DFT results

Formula; Symmetry; Functional; Result
Mg3BN3; P63/mmc, #194; DFT-r2SCAN; "B/G 2.61; longitudinal sound velocity vL 8.23 km s⁻¹; transverse sound velocity 4.15 km s⁻¹; average sound speed v_avg 4.65 km s⁻¹; Debye temperature TD 598 K; κL,min 1.7 W m-1 K-1"
NbNi5Zn2; I4/mmm, #139; DFT-r2SCAN; "reflectance at a wavelength of 450 nm 65 %; reflectance at a wavelength of 550 nm 64 %; reflectance at a wavelength of 633 nm 67 %; reflectance at a wavelength of 650 nm 66 %"
Ru2Pt3; R-3m; DFT-r2SCAN; "absorption cross section per unit volume of a small sphere in water from 400 to 700 nm 7.5 μm²/μm³; absorption cross section per unit volume of a small sphere in water from 700 to 1350 nm 1.6 μm²/μm³"
EuIn2P2; P63/mmc, #194; r²SCAN+rVV10; site-projected magnetic moment of Eu 6.81 Bohr magnetons
Rb2Ta3MoO12; R-3m, #166; DFT-r2SCAN; volume 15.7 Å³ per atom
Cu2ZnTiS4; I-42m, #121; DFT-r2SCAN; volume 18.8 Å³ per atom
K2LiBS3; C2; DFT-r2SCAN; formation energy per atom -1.23 eV atom⁻¹
H2Te; P21/m, #11; r²SCAN+rVV10; "average Bader volume of H 9.7 Å3; average Bader volume of Te 37.7 Å3"